DFT results

At the optPBE-vdW level, Mn$_{2}$SrC$_{2}$(100) (space group I4/mmm, #139) (film thickness 3.5 Å) shows a work function of 4.2 eV.
At the GGA-PBEsol level, NiSr$_{2}$O$_{3}$Cl(100) (space group P4/nmm, #129) (film thickness 3.8 Å) shows a work function of 4.9 eV.
According to mBEEF, a (10-10) film of ScAuSn (about 8 Å thick (on the ordered crystal's own axes)) has a work function of 4.7 eV.
According to r²SCAN, the (001) surface of La2PtPd2 (space group Immm) (12.1 Å film) has a work function of 2.3 eV.
At the r²SCAN+SOC level, Cu$_{2}$AgAu(110) (space group Pmmm, #47) (film thickness 8.8 Å) shows a work function of 4.8 eV.
According to r²SCAN, Ga$_{3}$Co$_{6}$Fe(010) (space group P2$_{1}$/m, #11) (film thickness 8.0 Å) has a work function of 4.7 eV.
At the r²SCAN+rVV10 level, NiPtSb$_{4}$(110) (space group P2/m, #10) (film thickness 12.6 Å) shows a work function of 4.8 eV.
At the r²SCAN level, Ni$_{2}$RuW$_{2}$Si$_{4}$(11-20) (space group P3m1, #156) (film thickness 5.9 Å) shows a work function of 4.6 eV.
According to HSE, NiTa$_{8}$(100) (space group I4/mmm, #139) (film thickness 9.5 Å) has a work function of 3.8 eV.
According to HISS, the (100) surface of HfTaSi (space group P4/nmm) (9.5 Å film) has a work function of 4.3 eV.
According to AM05, Cu$_{3}$NiPt(110) (space group Imm2, #44) (film thickness 4.2 Å) has a work function of 5.1 eV.
At the GGA-PBEsol level, CuCo$_{6}$(001) (space group C2/m, #12) (film thickness 22.0 Å) shows a work function of 4.6 eV.
According to HSE, a (10-10) film of Zn$_{3}$PtY$_{3}$Si$_{2}$ (about 12 Å thick, orientation given in the ordered crystal's axes, with lanthanum in place of the outermost yttrium) has a work function of 2.5 eV.
According to HISS, a (0001) film of Ag4Cu (about 11 Å thick ({111} on the underlying cubic axes)) has a work function of 4.5 eV.
According to r²SCAN, the (110) surface of Au4Ag3Al (space group P4/mmm) (10.5 Å film) has a work function of 4.6 eV.
At the vdW-DF2 level, MnYSiN(100) (space group P4/nmm, #129) (film thickness 3.6 Å) (remark: doubtful) shows a work function of 4.1 eV.
According to r²SCAN+SOC, Ru$_{3}$Nb$_{2}$Ti(10-10) (space group P-3m1, #164) (film thickness 3.8 Å) has a work function of 3.9 eV.
At the rev-vdW-DF2 level, NbTa$_{2}$TiC$_{4}$(100) (space group I-4m2, #119) (film thickness 11.0 Å) shows a work function of 4.0 eV.
At the r²SCAN+rVV10 level, a sheet of SnVHf$_{2}$Se$_{8}$ (space group P2/m, #10) (1 ML) (remark: not the ground state) shows a work function of 5.9 eV.
According to HISS, Sn$_{3}$Cu$_{2}$(0001) (space group R-3c, #167) (film thickness 7.9 Å) has a work function of 3.9 eV.
According to r²SCAN, Sn$_{2}$V(101) (space group I4/mcm, #140) (film thickness 10.3 Å) has a work function of 4.4 eV.
At the HISS level, a (100) film of ZrS (thickness of about 9 Å, with substitution of the outermost S by O) shows a work function of 3.2 eV.
According to r²SCAN, substitutional Cl on the Se site in a sheet of PtSSe (1 in every 12 substituted) (remark: doubtful) has a work function of 5.1 eV.
At the BEEF-vdW level, the (11-20) surface of CrV2MoN4 (space group P3m1) (6.8 Å film) shows a work function of 4.2 eV.
At the optB88-vdW level, Pt$_{3}$Co(11-20) (space group R-3m, #166) (film thickness 5.4 Å) shows a work function of 5.3 eV.
At the HSE level, a neutral Se antisite on the S site in a sheet of Hf$_{3}$SSe$_{2}$Te$_{3}$ (supercell of 36 atoms) shows a work function of 4.7 eV.
At the vdW-DF2 level, AlNb$_{4}$B(101) (space group P4/mcc, #124) (film thickness 3.9 Å) shows a work function of 4.2 eV.
At the DFT-LDA level, NbTi$_{2}$(001) (space group I4/mmm, #139) (film thickness 13.1 Å) shows a work function of 3.6 eV.
At the AM05 level, Y$_{3}$C$_{2}$(11-20) (space group R-3m, #166) (film thickness 3.6 Å) shows a work function of 1.3 eV.
According to GGA-PBEsol, V$_{2}$Ti$_{2}$C$_{3}$N(11-20) (space group R-3m, #166) (film thickness 7.4 Å) has a work function of 3.9 eV.
According to r²SCAN, Ir$_{3}$ZrMg$_{2}$(010) (space group Cmmm, #65) (film thickness 6.7 Å) has a work function of 4.5 eV.
At the r²SCAN level, Pd$_{2}$Mg$_{4}$Ca(001) (space group P4$_{2}$/mnm, #136) (film thickness 4.4 Å) shows a work function of 3.4 eV.